First-principles data

CaCd2ZnS4 in R3m was studied in PET-MAD-S 1.6 (machine-learned potential) (remark: doubtful: the cell is unstable against strain in DFT), where its arithmetic mean of the Voigt and Reuss shear moduli equals 6.51 GPa, its Young's modulus (Voigt–Reuss–Hill average) equals 18.82 GPa, its c11 equals 78.09 GPa, its c12 equals 45.55 GPa, its c13 equals 40.04 GPa and its c33 equals 100.4 GPa.

AuY2O2 in I4/mmm was studied in MACE-MPA-0 (machine-learned potential), where its min. optical phonon freq. at Γ (imag. as negative) equals 29.77 1/cm.

AuSiAs in R3m was studied in PBEsol, where its min. optical phonon freq. at Γ (imag. as negative) equals 77.74 1/cm.

Within MS-B86bl, Li3SO4F in P-43m is found to have an E_form of -2.0 eV per atom.